Calculated properties

* Ga3Au2IrZrHf2 [Amm2, #38]: DFT-r2SCAN unscreened plasma energy of free electrons 2.77 eV, least unscreened plasma energy over polarisations 2.01 eV, lowest plasmon 14.84 eV, sunlight absorbed by an opaque piece 48 %, daylight through a 10 nm film 24 %, width of hyperbolic range 0.00 eV
* OF2 [Pnma]: r2SCAN+rVV10 shifted to the HSE06 gap onset of direct absorption at 1 per μm 5.88 eV, calculated onset above band gap 0.33 eV, onset of direct absorption at 10 per μm 7.70 eV, direct absorption at 589 nm 0.00 per μm, efficiency of an ideal solar cell 0.5 μm thick by direct absorption 0.0 %
* TiZr3F15 [C2/c, #15]: r2SCAN+U mean Bader basin volume (Zr) 9.2 Å³, mean Bader basin volume (Ti) 8.2 Å³, mean Bader basin volume (F) 12.9 Å³
* ordered CaSe0.25S0.75 [P4/mmm, #123]: DFT-r2SCAN distance to the next valence band 0.00 eV
* Ta2Am2O7 [Fd-3m, #227]: DFT-r2SCAN states at the Fermi level 0.56 per eV per atom
* AuIr2Mg3La3 [P-62m, #189]: DFT-r2SCAN mean Bader basin volume (La) 22.9 Å³, mean Bader basin volume (Mg) 8.0 Å³, mean Bader basin volume (Ir) 36.2 Å³, mean Bader basin volume (Au) 43.4 Å³
* InAu12Mg3 [P4/mmm, #123]: DFT-r2SCAN states at Fermi level with spin-orbit coupling 0.31 per eV per atom
* Pt2PdV [P4/mmm, #123]: DFT-r2SCAN plasma frequency 4.33 eV, rms Fermi velocity 3.23 ×10⁵ m/s, resistivity times mean free path 9.91 ×10⁻¹⁶ Ω m², lowest plasma frequency 4.31 eV, highest plasma frequency 4.35 eV, resistivity times mean free path along best axis 9.73 ×10⁻¹⁶ Ω m²